Task: estimate the r2SCAN result for Ho1 K3 O8 P2 (P21/m).
Answer: mass per unit volume 4.07 g/cc and decomposition energy (negative if stable) -40 meV per atom

Task: estimate the r2SCAN+rVV10 result for Ag2Zn(SCN)4 (C2/c).
Answer: mass per unit volume 3.03 g/cc, decomposition energy (negative if stable) 276 meV per atom and cohesive energy 4.59 eV atom⁻¹

Task: estimate the r2SCANh result for Hf7 Mn1 N16 Sr8 (C2/m).
Answer: mass per unit volume 8.25 g/cc and decomposition energy (negative if stable) 63 meV per atom

Task: estimate the r2SCAN+rVV10 result for Li4MgSb2 (R-3m).
Answer: mass per unit volume 3.52 g/cc, decomposition energy (negative if stable) 43 meV per atom and cohesive energy 2.65 eV atom⁻¹

Task: estimate the r2SCAN result for Ge1 N3 Sc4 (P63/mmc).
Answer: mass per unit volume 4.59 g/cc, decomposition energy (negative if stable) 31 meV per atom, cohesive energy 6.11 eV atom⁻¹ and electronic DOS g(EF) 0.14 per eV per atom

Task: estimate the r2SCAN result for Ag3 Y7 (P63mc).
Answer: mass per unit volume 5.45 g/cc, decomposition energy (negative if stable) 44 meV per atom, cohesive energy 3.91 eV atom⁻¹ and electronic DOS g(EF) 0.86 per eV per atom

Task: estimate the r2SCAN result for Ge3 La5 (P63/mcm).
Answer: mass per unit volume 6.18 g/cc, decomposition energy (negative if stable) 36 meV per atom, cohesive energy 4.73 eV atom⁻¹ and electronic DOS g(EF) 0.67 per eV per atom

Q: What does r2SCAN give for Hf4C3N (R-3m)?
A: The mass per unit volume is 12.91 g/cc, the decomposition energy (negative if stable) is 9 meV per atom, the cohesive energy is 8.03 eV atom⁻¹ and the electronic DOS g(EF) is 0.14 per eV per atom.

Task: estimate the r2SCAN result for Cd2 Nb1 Pd9 (P4/mmm).
Answer: mass per unit volume 11.24 g/cc, cohesive energy 4.14 eV atom⁻¹ and electronic DOS g(EF) 0.478 per eV per atom

Task: estimate the r2SCAN result for Cd3 Mn1 Se16 Zn12 (I-43m).
Answer: mass per unit volume 5.29 g/cc, decomposition energy (negative if stable) 14 meV per atom and cohesive energy 2.84 eV atom⁻¹

Task: estimate the r2SCAN+D4 result for Sb1 Sc1 Se3 (P21/m).
Answer: mass per unit volume 5.06 g/cc and decomposition energy (negative if stable) 26 meV per atom

Q: What does r2SCAN give for YAlGe (Cmcm)?
A: The mass per unit volume is 5.15 g/cc, the decomposition energy (negative if stable) is -28 meV per atom, the cohesive energy is 4.59 eV atom⁻¹ and the electronic DOS g(EF) is 0.26 per eV per atom.

Q: What does r2SCAN+rVV10 give for Cu1 Hf2 Na1 Se5 (Cmcm)?
A: The mass per unit volume is 6.74 g/cc, the decomposition energy (negative if stable) is -4 meV per atom and the cohesive energy is 4.91 eV atom⁻¹.

Q: What does r2SCAN give for Ga1 Sb3 Zr2 (P-4m2)?
A: The mass per unit volume is 7.57 g/cc, the decomposition energy (negative if stable) is -23 meV per atom, the cohesive energy is 4.30 eV atom⁻¹ and the electronic DOS g(EF) is 0.32 per eV per atom.

Q: What does r2SCAN+U give for TiV2O4 (Cmmm)?
A: The mass per unit volume is 4.59 g/cc.

Task: estimate the r2SCAN result for Cu1 Mg11 Sr1 (C2/m).
Answer: mass per unit volume 2.29 g/cc, decomposition energy (negative if stable) 30 meV per atom, cohesive energy 1.92 eV atom⁻¹ and electronic DOS g(EF) 0.48 per eV per atom

Task: estimate the r2SCAN+D4 result for tetraarsenic pentasulfide (P21/m).
Answer: mass per unit volume 3.32 g/cc and decomposition energy (negative if stable) 7 meV per atom
In experiments on it, the density is 3.41 g/cm³ (uzonite, from X-ray cell).

Q: What does r2SCAN0 give for Ca16 O48 Ru1 Zr15 (P-1)?
A: The mass per unit volume is 4.73 g/cc and the decomposition energy (negative if stable) is 1 meV per atom.

Q: What does r2SCAN give for Ni2 Pr2 Sn1 (Immm)?
A: The mass per unit volume is 7.90 g/cc, the decomposition energy (negative if stable) is 48 meV per atom and the electronic DOS g(EF) is 0.67 per eV per atom.

Q: What does r2SCAN give for F48 Ge1 Pb7 Rb24 (P1)?
A: The mass per unit volume is 4.61 g/cc, the decomposition energy (negative if stable) is 23 meV per atom and the cohesive energy is 3.79 eV atom⁻¹.

Task: estimate the r2SCAN result for TaN (Fm-3m) (no spin).
Answer: mass per unit volume 15.08 g/cc, cohesive energy 7.37 eV atom⁻¹ and electronic DOS g(EF) 0.276 per eV per atom
In the lab, TaN (hexagonal, P-62m) shows a cohesive energy of 7.8 eV per atom (atomization enthalpy at 298 K, thermochemical cycle). In the lab, TaN (phase not stated) shows a density of 14.4 g/cm³.

Task: estimate the r2SCAN result for In1 Li1 Mg1 (P3m1).
Answer: mass per unit volume 3.92 g/cc, decomposition energy (negative if stable) 46 meV per atom, cohesive energy 2.12 eV atom⁻¹ and electronic DOS g(EF) 0.24 per eV per atom

Q: What does r2SCAN give for magnesium orthovanadate (R-3m)?
A: The mass per unit volume is 3.53 g/cc, the decomposition energy (negative if stable) is 19 meV per atom and the cohesive energy is 5.68 eV atom⁻¹.
Experiment gives Mg3V2O8 (orthorhombic, Cmce) a density of 3.473 g/cm³ (calculated from unit cell, X-ray).

Task: estimate the r2SCAN+rVV10 result for Ga2 S5 Zn2 (R3m).
Answer: mass per unit volume 4.07 g/cc, decomposition energy (negative if stable) 139 meV per atom and cohesive energy 3.53 eV atom⁻¹

Task: estimate the r2SCAN result for Al24 O48 Se3 Sr16 Te1 (F-43m).
Answer: mass per unit volume 3.24 g/cc, decomposition energy (negative if stable) 3 meV per atom and cohesive energy 6.07 eV atom⁻¹

Q: What does r2SCAN give for Ag1 Re2 Ti3 (P4/mmm)?
A: The mass per unit volume is 10.91 g/cc, the decomposition energy (negative if stable) is 15 meV per atom, the cohesive energy is 5.65 eV atom⁻¹ and the electronic DOS g(EF) is 0.74 per eV per atom.

Task: estimate the r2SCAN result for Mg2SnGeN4 (Pmn21).
Answer: mass per unit volume 4.82 g/cc, decomposition energy (negative if stable) 19 meV per atom and cohesive energy 4.31 eV atom⁻¹

Q: What does r2SCANh give for Cr1 Mg16 P16 Sr7 (C2/m)?
A: The mass per unit volume is 2.83 g/cc and the decomposition energy (negative if stable) is 41 meV per atom.

Task: estimate the r2SCAN result for Cu1 Ga5 Ti4 (P4/mmm).
Answer: mass per unit volume 6.70 g/cc, decomposition energy (negative if stable) 42 meV per atom, cohesive energy 4.12 eV atom⁻¹ and electronic DOS g(EF) 0.51 per eV per atom

Task: estimate the r2SCAN+rVV10 result for 3R-niobium disulphide (R3m).
Answer: mass per unit volume 4.41 g/cc, decomposition energy (negative if stable) -2 meV per atom and cohesive energy 5.51 eV atom⁻¹
Measurements on it find a density of 4.4 g/cm³ (rhombohedral, 298 K). Measurements on NbS2 (phase not stated) find a cohesive energy of 5.68 eV per atom.

Task: estimate the r2SCAN result for Pt1 Rb1 Si1 (Cmce).
Answer: mass per unit volume 5.88 g/cc, decomposition energy (negative if stable) -28 meV per atom, cohesive energy 4.27 eV atom⁻¹ and electronic DOS g(EF) 0.23 per eV per atom

Q: What does r2SCAN give for Ge4 Rh6 Sr1 (P-6m2)?
A: The mass per unit volume is 9.56 g/cc, the decomposition energy (negative if stable) is -30 meV per atom, the cohesive energy is 5.22 eV atom⁻¹ and the electronic DOS g(EF) is 0.38 per eV per atom.